Computed values

Q: What does r2SCAN give for the (100) surface of TiBe8Ge7P16 (P-4)?
A: The surface energy γ is 1.09 J/m^2.